r²SCAN run on Sc3In2Al3N8 (P2/m) finished: lattice constant a = 5.348 Å, lattice constant b = 6.241 Å, lattice constant c = 5.369 Å
r²SCAN run on tetragonal Ti4IrAu (P4/mmm) finished: lattice constant a = 3.037 Å, lattice constant c = 10.51 Å, density = 9.943 g/cm³, mean distance to the nearest neighbour = 2.746 Å, shortest distance between two atoms = 2.683 Å